decomposition of Al(N(CH3)2)2Cl* to Al(N(CH3)2)Cl* and N(CH3)2* on the Al/Ru-terminated (110) surface of RuAl by harmonic transition-state theory on r²SCAN+rVV10//rev-vdW-DF2 (remark: the same calculation in rev-vdW-DF2 missed its lab check on barriers; the slab's lower magnetic state isn't used) => log10 of the forward rate constant in s⁻¹ (200 °C) 6.1, log10 of the forward rate constant in s⁻¹ (300 °C) 7.3, log10 of the forward rate constant in s⁻¹ (400 °C) 8.1, log10 of the backward rate constant in s⁻¹ (300 °C, per site at unit coverages) 10.0, log10 of the reaction probability per collision from the gas (300 °C) 0.0
reaction TaCp2* + H* → Ta(Cp)* + CpH* on N-terminated ε-TaN(10-11) by harmonic transition-state theory on RPBE//rev-vdW-DF2 (remark: the barrier may be far too high, as the path may not begin at the reactant's lowest pose) => log10 of the forward rate constant in s⁻¹ (200 °C, per site at unit coverages) -19.8, log10 of the forward rate constant in s⁻¹ (300 °C, per site at unit coverages) -13.8, log10 of the forward rate constant in s⁻¹ (400 °C, per site at unit coverages) -9.5, log10 of the backward rate constant in s⁻¹ (300 °C, per site at unit coverages) -12.5